Calculated properties

Within GGA-PBEsol, orthorhombic magnesium selenate (No. 31) is found to have a lowest optical phonon at the zone centre (negative if imaginary) of 118.0 cm⁻¹, a mean electronic relative permittivity of 3.122, a mean lattice thermal conductivity at 300 K of 4.285 W/(m K), a mean lattice thermal conductivity at 300 K with a single isotope of each element of 4.325 W/(m K) and a long-wavelength refractive index (mean over directions) of 1.767.
orthorhombic Lu$_3$O$_4$S$_3$Sc (No. 38) was studied in GGA-PBEsol, where its lowest optical phonon at the zone centre (negative if imaginary) equals 88.47 cm⁻¹, its mean electronic relative permittivity equals 7.060 and its long-wavelength refractive index (mean over directions) equals 2.657.
L21 AlCo$_2$Ti ((001)-plane biaxial strain: +3.6%) was studied in GGA-PBEsol, where its lowest optical phonon at the zone centre (negative if imaginary) equals 195.2 cm⁻¹.
Within GGA-PBEsol, tetragonal Sn$_3$SrZn (No. 107) is found to have a lowest optical phonon at the zone centre (negative if imaginary) of 41.94 cm⁻¹.
Within HSE, orthorhombic GaNi$_2$Y$_2$ (No. 71) ((001)-plane biaxial strain: -0.75%) is found to have a lowest optical phonon at the zone centre (negative if imaginary) of 124.5 cm⁻¹.
tetragonal AlInSb$_2$ (No. 115) ((001)-plane biaxial strain: +1.6%) was studied in r²SCAN, where its lowest optical phonon at the zone centre (negative if imaginary) equals 40.80 cm⁻¹.
monoclinic Mg$_2$SrZn$_2$ (No. 12) was studied in r²SCAN, where its lowest optical phonon at the zone centre (negative if imaginary) equals 81.66 cm⁻¹.
Within HSE, trigonal calcium magnesium oxide (No. 152) is found to have a lowest optical phonon at the zone centre (negative if imaginary) of 53.59 cm⁻¹.
orthorhombic silicon disulfide (-1.5% axial strain in the [100] direction) was studied in r2SCAN+D3(BJ), where its lowest optical phonon at the zone centre (negative if imaginary) equals 84.76 cm⁻¹.
Mg2GeO4 (Fd-3m) (at 9 GPa) was studied in rigid-ion Morse (force field), where its lowest optical phonon at the zone centre (negative if imaginary) equals 205.1 cm⁻¹.
tetragonal Al$_2$PtRh (No. 139) was studied in vdW-DF2, where its lowest optical phonon at the zone centre (negative if imaginary) equals 11.35 cm⁻¹.
hexagonal CuGdO$_2$ (No. 194) was studied in HSE, where its lowest optical phonon at the zone centre (negative if imaginary) equals 31.28 cm⁻¹.
Pb2Sn2HgS5 (Cm) (-0.75% biaxial strain in the (010) plane) was studied in GGA-PBEsol, where its lowest optical phonon at the zone centre (negative if imaginary) equals 28.32 cm⁻¹.
monoclinic Ag$_2$S$_3$Si (No. 9) (-3% axial strain in the [010] direction) was studied in GGA-PBEsol, where its lowest optical phonon at the zone centre (negative if imaginary) equals 29.57 cm⁻¹.
tetragonal CrO$_4$Pb$_2$ (No. 139) (in the Ba$_2$CrO$_4$ lattice) was studied in SevenNet-l3i5 (machine-learned potential), where its lowest optical phonon at the zone centre (negative if imaginary) equals -162.2 cm⁻¹.
Within HSE, Sr2SiF8 (C2/m) (+1% uniaxial strain along [001]) is found to have a lowest optical phonon at the zone centre (negative if imaginary) of 80.85 cm⁻¹.